Task: estimate the DD-PBE0 on HSE06 geometries result for the O self-interstitial next to H in an interstitial position in cubic yttrium sesquioxide (charge 0, spin 1/2, about C1 symmetry, nucleus: Y with 7 O at 2.25 to 2.36 Å, 2.25 Å from the atom with the most spin) (remark: this charge is never the stable one).
Answer: Voronoi atomic spin population ρ -0.008 electrons

Q: What does r²SCAN on HSE06 geometries give for Si on Ga's site next to a vacancy of Ga in zinc-blende GaP (space group F-43m) (charge 0, spin 1, about Cs symmetry, nucleus: P with 1 Si at 2.23 Å and 2 Ga at 2.38 Å, 3.69 Å from the atom with the most spin)?
A: The Voronoi atomic spin population ρ is 0.070 electrons.

Q: What does r²SCAN on HSE06 geometries give for a substitutional Zr impurity at the Si site next to a substitutional C impurity at the Si site in quartz (silicon(IV) oxide) (space group No. 154) (charge +1, spin 1/2, about C1 symmetry, nucleus: Si with 4 O at 1.60 to 1.68 Å, 1.68 Å from the atom with the most spin)?
A: The Voronoi atomic spin population ρ is -0.011 electrons.

Q: What does r²SCAN on HSE06 geometries give for a substitutional B impurity at the Si site next to a substitutional B impurity at the Si site in 3C-carborundum (3C polytype, charge -1, spin 1/2, about Cs symmetry, nucleus: C with 4 Si at 1.88 to 1.90 Å, 2.96 Å from the atom with the most spin, mean of 2 alike)?
A: The Voronoi atomic spin population ρ is 0.037 electrons.

Q: What does DFT-HSE06 give for Al on Hf's site next to Ta on Hf's site in HfO2 (space group Pca21) (charge -1, spin 1/2, about C1 symmetry, nucleus: Hf with 7 O at 2.03 to 2.29 Å, 3.46 Å from the atom with the most spin) (remark: the electron may be partly the host's own)?
A: The Voronoi atomic spin population ρ is 0.003 electrons and the d contribution to the site's PAW-sphere spin magnetisation is 0.002 electrons.

Task: estimate the PBEsol on HSE06 geometries result for H in an interstitial position next to a substitutional N impurity at the O site in A-lanthanum sesquioxide (charge -1, spin 1/2, on the O site with 6 La at a mean 2.73 Å, about C3v symmetry, nucleus: La with 7 O at 2.36 to 2.82 Å, 4.23 Å from the atom with the most spin, mean of 3 alike) (remark: this charge is never the stable one).
Answer: Voronoi atomic spin population ρ 0.044 electrons

Task: estimate the PBEsol on HSE06 geometries result for a substitutional Mg impurity at the B site next to a substitutional Mg impurity at the B site in h-boron nitride (space group No. 194) (at the measured lattice, charge -1, spin 1/2, about C1 symmetry, nucleus: Mg with 4 N at 1.92 to 2.27 Å, part of the defect, 1.92 Å from the atom with the most spin) (remark: this charge is never the stable one).
Answer: Voronoi atomic spin population ρ 0.015 electrons

Q: What does PBEsol on HSE06 geometries give for a substitutional Y impurity at the Zr site next to a substitutional Al impurity at the Si site in zirconium(IV) silicate (space group No. 141) (charge -1, spin 1/2, about Cs symmetry, nucleus: Si with 4 O at 1.62 to 1.63 Å, 3.41 Å from the atom with the most spin)?
A: The Voronoi atomic spin population ρ is -0.001 electrons.

Q: What does r²SCAN on HSE06 geometries give for Be on a lattice site next to Be on a lattice site in diamond (carbon) (charge 0, spin 1, about C3v symmetry, nucleus: C with 4 C at 1.51 to 1.55 Å, 1.51 Å from the atom with the most spin, mean of 3 alike)?
A: The Voronoi atomic spin population ρ is 0.000 electrons.

Task: estimate the DD-PBE0 on HSE06 geometries result for a substitutional Ti impurity at the Al site next to a substitutional Sc impurity at the Al site in wurtzite aluminium nitride (space group No. 186) (charge 0, spin 1/2, about Cs symmetry, nucleus: Sc with 4 N at 2.03 to 2.09 Å, part of the defect, 3.12 Å from the atom with the most spin).
Answer: Voronoi atomic spin population ρ 0.031 electrons

Task: estimate the DD-PBE0 on HSE06 geometries result for Na in an interstitial position next to Au on a lattice site in c-elemental silicon (charge -1, spin 1/2, about C1 symmetry, nucleus: Si with 4 Si at 2.35 to 2.36 Å, 5.89 Å from the atom with the most spin).
Answer: Voronoi atomic spin population ρ 0.035 electrons

Task: estimate the r²SCAN on HSE06 geometries result for a substitutional Hf impurity at the Al site next to a substitutional F impurity at the O site in theta-aluminum(III) oxide (charge -1, spin 1/2, on the O site with 3 Al at a mean 1.83 Å and the Al site with 6 O at a mean 1.93 Å, about C1 symmetry, nucleus: F with 2 Al at 1.88 to 1.93 Å and 1 Hf at 2.20 Å, part of the defect, 2.2 Å from the atom with the most spin).
Answer: Voronoi atomic spin population ρ 0.053 electrons

Task: estimate the PBEsol on HSE06 geometries result for an O-on-N antisite next to a substitutional Al impurity at the Si site in disilicon dinitride oxide (space group No. 36) (charge +1, spin 1/2, about C1 symmetry, nucleus: Si with 1 O at 1.60 Å and 3 N at 1.70 to 1.76 Å, 1.76 Å from the atom with the most spin).
Answer: Voronoi atomic spin population ρ -0.003 electrons

Q: What does r²SCAN on HSE06 geometries give for Mn in an interstitial position in zinc blende Si$_{0.5}$Ge$_{0.5}$ (an ordered alloy, charge 0, spin 3/2, about C3v symmetry, nucleus: Si with 4 Ge at 2.38 to 2.43 Å and 1 Mn at 2.53 Å, 2.53 Å from the atom with the most spin) (remark: the ground state is unsure)?
A: The Voronoi atomic spin population ρ is 0.029 electrons.

Q: What does DD-PBE0 on HSE06 geometries give for H in an interstitial position in zinc blende indium monophosphide (charge 0, spin 1/2, about C3v symmetry, nucleus: P with 1 H at 1.46 Å and 3 In at 2.57 Å, 3.02 Å from the atom with the most spin) (remark: this charge is never the stable one)?
A: The Voronoi atomic spin population ρ is 0.084 electrons.

Q: What does DFT-HSE06 give for N on a lattice site next to In on a lattice site in diamond-cubic germanium (space group No. 227) (at the measured lattice, charge -1, spin 1/2, about C3v symmetry, nucleus: Ge with 4 Ge at 2.45 to 2.46 Å, 9.72 Å from the atom with the most spin, mean of 3 alike) (remark: the cell is far too small for this state; sensitive to the k-mesh)?
A: The Voronoi atomic spin population ρ is 0.004 electrons, the site-projected net spin of s character (PAW sphere) is 0.002 electrons and the p contribution to the site's PAW-sphere spin magnetisation is 0.001 electrons.

Q: What does DD-PBE0 on HSE06 geometries give for Y on Zr's site next to interstitial H in monoclinic ZrO2 (space group P21/c) (charge +1, spin 1/2, about C1 symmetry, nucleus: Y with 7 O at 2.16 to 2.47 Å, part of the defect, 2.47 Å from the atom with the most spin) (remark: a lower, rearranged state exists)?
A: The Voronoi atomic spin population ρ is 0.006 electrons.

Task: estimate the r²SCAN on HSE06 geometries result for a substitutional Li impurity at the Ga site next to a substitutional F impurity at the O site in β-gallium sesquioxide (space group No. 12) (charge +1, spin 1, on the Ga site with 4 O at a mean 1.84 Å and the O site with 3 Ga at a mean 1.91 Å, about Cs symmetry, nucleus: Ga with 4 O at 1.82 to 1.89 Å, 1.89 Å from the atom with the most spin, mean of 2 alike).
Answer: Voronoi atomic spin population ρ -0.007 electrons

Q: What does DD-PBE0 on HSE06 geometries give for a substitutional Y impurity at the Hf site next to a Si-on-Hf antisite in zircon-type hafnium(IV) silicate (charge 0, spin 1/2, about Cs symmetry, nucleus: Hf with 8 O at 2.08 to 2.29 Å, 4.13 Å from the atom with the most spin) (remark: a lower, rearranged state exists)?
A: The Voronoi atomic spin population ρ is 0.000 electrons.

Task: estimate the PBEsol on HSE06 geometries result for a substitutional Zn impurity at the Sn site in rutile tin(IV) oxide (charge -1, spin 1/2, about Cs symmetry, nucleus: Sn with 6 O at 2.06 to 2.07 Å, 4.8 Å from the atom with the most spin, mean of 2 alike).
Answer: Voronoi atomic spin population ρ 0.000 electrons

Q: What does DD-PBE0 on HSE06 geometries give for a substitutional W impurity at the Hf site next to a substitutional Si impurity at the Hf site in ordered Hf$_{0.5}$Zr$_{0.5}$O$_{2}$ (space group No. 7) (polar orthorhombic phase, Hf and Zr in alternate (001) planes, charge -1, spin 3/2, about C1 symmetry, nucleus: Hf with 7 O at 2.04 to 2.31 Å, 3.44 Å from the atom with the most spin)?
A: The Voronoi atomic spin population ρ is 0.007 electrons.

Task: estimate the DD-PBE0 on HSE06 geometries result for a substitutional Sc impurity at the Ga site next to a substitutional Li impurity at the Ga site in hexagonal gallium mononitride (charge -1, spin 1/2, about C1 symmetry, nucleus: Sc with 4 N at 1.99 to 2.11 Å, part of the defect, 4.65 Å from the atom with the most spin).
Answer: Voronoi atomic spin population ρ 0.002 electrons

Q: What does PBEsol on HSE06 geometries give for C on N's site next to Si on N's site in β-Si3N4 (space group P63/m) (charge -1, spin 1/2, on the N site with 3 Si at a mean 1.73 Å and the N site with 3 Si at a mean 1.73 Å, about C1 symmetry, nucleus: Si with 4 N at 1.69 to 1.73 Å, 2.99 Å from the atom with the most spin) (remark: this charge is never the stable one)?
A: The Voronoi atomic spin population ρ is 0.014 electrons.